Computed values

When Ca 2p3/2 core-level photoemission in CaGa3Al (space group I4mm, tetragonal) is calculated with HSE06, the electron binding energy with the Fermi level taken as zero is 345.59 eV. We ran HSE06 on O 1s core-level photoemission in cubic SRO and found that its electron binding energy with the Fermi level taken as zero is 528.25 eV. We ran r2SCAN on the Ni 2p core level of Ti4Ni2O (space group Fd-3m) (reference: NiAl, in space group 221) and found that its electron binding energy with the Fermi level taken as zero is 852.77 eV, its ΔBE is -0.03 eV, its core-level binding energy shift due to initial-state effects is 0.24 eV and its core-hole screening contribution to the binding energy shift is -0.27 eV. When the Ti 2p core level of gamma-Ti3O5 (space group C2/c) (reference: titanium, in space group 194) is calculated with r2SCAN, the electron binding energy with the Fermi level taken as zero is 454.34 eV, the ΔBE is 0.54 eV, the core-level binding energy shift due to initial-state effects is 1.78 eV and the core-hole screening contribution to the binding energy shift is -1.25 eV.